Computed values

Th3P4-type N4Zr3 by HSE06 hybrid DFT → theoretical band gap 1.58 eV; vs experiment: band gap = 1.6 eV (cubic (c-N4Zr3))
Fe2Ir3 (C2/m), spins up-up-down by HSEsol → theoretical band gap 0.00 eV